Computed values

- K2PtSe2 (Immm): r2SCAN net magnetic moment μ 0.00 Bohr magnetons per atom
- LiPt4In4 (R-3m): r2SCAN bandwidth of hyperbolic dispersion 0.00 eV, C* 17, lightness L* 84, CIE a* 1, color coordinate b* 17, smallest principal value of ħω_p 4.79 eV
- CaAcTl2 (Fm-3m, cubic): r2SCAN V/N 32.3 Å³/atom
- Li2ZnIn2 (R-3m, rhombohedral): r2SCAN D_calc 5.47 g/cm3, formation energy ΔEcp relative to the most competing phases 113 meV/atom, cohesive energy (E_coh) 2.09 eV per atom, DOS at the Fermi level 0.29 per eV per atom
- ScPdGa (Pnma, orthorhombic): r2SCAN, from the optical spectrum intraband plasma energy ħω_p 4.65 eV
- K2LiAlH3F3 (R3m): the Bethe-Salpeter equation (on r2SCAN's bands) S1 exciton binding energy (BSE) 1.173 eV, first bright exciton energy above S1 0.000 meV, total oscillator strength f_tot of the first bright exciton 9.49 per nm³, oscillator strength of the first bright exciton along its strongest polarization direction 14.2 per nm³, energy of the lowest singlet exciton relative to the lowest triplet 607.6 meV
- CaNiIn4 (Cmcm, orthorhombic): r2SCAN mean absorption cross section per unit volume of a small sphere in water at wavelengths from 700 to 1350 nm 3.9 μm² per μm³, mean absorption cross section per unit volume of a small sphere in water at wavelengths from 400 to 700 nm 14.2 μm² per μm³
- Zr2TiAlH (P4/mmm, tetragonal): r2SCAN V/N 15.9 Å³/atom